Computed values

r2SCAN ΔSCF on r2SCAN+rVV10 geometries gives a surface O atom (bonded to Sn, and to Si of the adsorbate; accepting an H bond from O; level with the adsorbate-free surface's top heavy atom) beside the adsorbed product of the step O-H* + SiMe3(NMe2) → O-SiMe3* + HNMe2 on hydroxylated rutile SnO2(110), with 4.7 terminal OH and 4.7 bridging OH per nm² (coverage 0.78 per nm²) (remark: its lab check passed, but had no case like this; the product may have lower forms) an O 1s binding energy (referenced to the vacuum level of the adsorbate-free surface, calibrated to one measured line) of 535.73 eV, a ΔE_B(O 1s) relative to the substrate line of -0.27 eV, an initial-state O 1s chemical shift referenced to the substrate signal of -0.91 eV and a final-state component of the O 1s CLS (referenced to the substrate line) of 0.64 eV.
DFT-r2SCAN gives an O atom (bonded to 1 In, 1 Ga and 2 Zn; 2.94 Å from the defect) at interstitial H (charge -1; as H on metal; nearest metals In at 2.1 Å, In at 2.1 Å, Zn at 2.7 Å, Ga at 2.7 Å and In at 2.7 Å) in amorphous InGaZnO₄ (remark: not checked against measurements; a learned potential made the glass; usually not the lowest form at this charge; without the cell's charged background, about 0.2 eV higher per unit of positive charge; with the core hole its sign may differ) a ΔE_B(O 1s, initial state) with respect to the pristine-film O average of 0.10 eV and an initial-state ΔBE(O 1s) vs. the same atom without the defect of -0.07 eV.
r2SCAN+rVV10 predicts that the reaction Si-N + H2 → Si-H + H-N of one molecule with one Si-N bond in a-SiN:H ([H] = 20 at.%, cell composition Si₄₄N₆₂H₂₆) (at one 1.88 Å bond picked for a low transition state, with the attacked Si bonded to 4 N, and the leaving N to 3 Si at angles of 119° and 129° to the bond, with the molecule beside it, before it reacts) (remark: the glass is a bond-switching model) has a net Bader charge of the silicon atom under attack of 3.06 e, a Bader charge of the leaving nitrogen of -2.29 e, a Bader charge q of the attacking H from the incoming molecule of -0.04 e and a Bader charge of the transferred hydrogen of 0.01 e.
HSE06 on r2SCAN geometries predicts that an In atom (bonded to 5 O; 2.97 Å from the defect) at an O vacancy holding two H (charge 0; as two H on metals; the missing O was bonded to 4 In and 1 Zn; nearest metals Zn at 1.7 Å, In at 2.4 Å, In at 2.6 Å, In at 2.7 Å and In at 2.7 Å) in amorphous In-Zn oxide (In:Zn = 5:1) (remark: such values missed their lab check, which had only other elements; a learned potential made the glass) has a ¹¹⁵In quadrupolar coupling constant C_Q of -290 MHz.